{"formula": "amorphous mixed oxide of indium, gallium and zinc in the atomic proportions 2:3:1", "case": "O atom (neighbours Ga at 1.94 Å (which has 6 O), Ga at 1.97 Å (5 O), In at 2.06 Å (5 O); 2.81 Å from the defect) at an O vacancy (charge 0; the missing O was bonded to 2 In and 1 Ga; nearest metals In at 2.2 Å, In at 2.3 Å, Ga at 2.9 Å, In at 3.0 Å and Zn at 3.4 Å)", "xc": "DFT (r2SCAN)", "remark": "such values missed their lab check; a learned potential made the glass; it may ionize in a larger cell", "C_Q(¹⁷O) [MHz]": 4.30, "asymmetry ηQ of the quadrupole coupling tensor": 0.31}
{"formula": "amorphous gallium zinc oxide with an atomic Ga:Zn ratio of 1:5", "case": "O atom (bonded to 4 Zn at 1.92 to 2.11 Å), pristine structure from quench run 1", "xc": "r2SCAN with semicore states", "remark": "such values missed their lab check; a learned potential made the glass", "C_Q(¹⁷O) [MHz]": 2.99}
{"formula": "amorphous mixed oxide of indium, gallium and zinc in the atomic proportions 1:1:2", "case": "O atom (bonded to 1 Ga and 2 Zn; to 1 Ga and 3 Zn without the defect; 1.61 Å from the defect) at interstitial H (charge +1; as a hydroxyl; nearest metals Zn at 2.2 Å, Zn at 2.4 Å, Zn at 2.5 Å, Ga at 2.5 Å and In at 2.7 Å)", "xc": "DFT (r2SCAN)", "remark": "such values missed their lab check; a learned potential made the glass", "C_Q(¹⁷O) [MHz]": 4.14, "asymmetry ηQ of the quadrupole coupling tensor": 0.60}
{"formula": "amorphous mixed oxide of indium, gallium and zinc in the atomic proportions 4:1:1", "case": "O atom (bonded to 2 In and 1 Ga; to 2 In, 1 Ga and 1 Zn without the defect; 2.49 Å from the defect) at an O vacancy (charge +2; the missing O was bonded to 3 In and 1 Ga; nearest metals Ga at 1.6 Å, In at 2.1 Å, In at 2.5 Å, In at 2.8 Å and In at 3.3 Å)", "xc": "DFT (r2SCAN)", "remark": "such values missed their lab check; a learned potential made the glass", "C_Q(¹⁷O) [MHz]": 5.82, "asymmetry ηQ of the quadrupole coupling tensor": 0.73}